Formula; Symmetry; Case; Method; Average DOS within approximately ±0.4 eV of the Fermi level [states/eV per atom]; Spin polarisation in the vicinity of the Fermi level [%]; Maximum local spin moment [Bohr magnetons]
Mn2Ga2S5; P63/mmc; lattice parameters set to Co2Ga2S5 values; r²SCAN+rVV10; 0.133; 27.07; 4.337